Simulation summary

compound	symmetry	system	functional	remark	Mn off-centering distance d_off [Å]
zinc blende indium(III) phosphide	-	point defect Mn_In, charge state -1, 5 unpaired electrons	r²SCAN	-	0.00
zinc blende Ge0.5Si0.5	F-43m	point defect Mn_Si, neutral defect with 3 unpaired electrons, host modeled as ordered	r²SCAN	rough, as its electronic state depends on the k-points	0.02